Computed values

crystal  space group  case  functional  result
Ca4N2ClI  R-3m  O substitutional on N (O_N), site fraction 1/8  r2SCAN+D3(BJ)  ΔE_sub -2.3 eV
(1 1 0) Sn4GeSe5 surface  I4  film thickness 13.1 Å  HSE  theoretical smallest valence-to-conduction band gap at the same k-point 0.943 eV